Ti₅Mo₄Ir intermetallic (space group #123) by SOGGA => theoretical band gap 0.00 eV
ZrAgSn (space group P-62m) by PBEsol => average volume per atom 20.1 Å^3/atom
Hf₃SSeTe₄ (space group #156), (0001) plane strained biaxially by -1.6% by HSE06+D3(BJ) => theoretical band gap 0.00 eV
L10 PtMn, uniaxially strained by +2.25% along [100], zero transverse strain by HISS => magnetization M 0.00 Bohr magnetons per atom
Ag₂CdSiS₂Se₂ (space group #5) by PBEsol => harmonic mean of the directional hole effective masses 0.992 mₑ, Hill shear modulus 16.61 GPa, E_VRH 45.60 GPa, median photon energy hν for optical transitions 4.611 eV, VRH Poisson's ratio 0.373
CsPO₂ (space group #152) by HSE06 => theoretical band gap 4.34 eV
LaCuSeSO₈ (space group #156) by LDA => theoretical band gap 0.73 eV
TaCoSi (space group F-43m) by PBEsol => min. optical phonon freq. at Γ (imag. as negative) 270.9 cm-1
Y₃Au₂Ag₃ intermetallic (space group #189), ε_[112̄0] = +3%, uniaxial by PBEsol => DOS within ~0.2 eV of EF 0.589 states/eV per atom, E(ε) − E(0) 5.034 meV atom⁻¹, axial stress under uniaxial loading (tensile positive) 2.489 GPa
CuSnF6 (space group P-31c) by LDA+U => magnetization M 0.12 Bohr magnetons per atom
TiSiC2 (space group Pmc21) by HSE06 => theoretical band gap 1.39 eV
BaLiSeF (space group #129) by r2SCAN-L => harmonic mean of the directional hole effective masses 0.979 mₑ